DFT results

C on Si's site near the interface of SiO2 on the polar faces of 4H-SiC, 0.9 Å into the amorphous SiO2 from interface 2, the C face, (000-1), of 4H-SiC against SiO2, at a site bonded to 1 C + 3 O by HISS (remark: one site in one model; the same calculation in HSE06 missed its lab check) -> effective correlation energy U (charge -1) -1.25 eV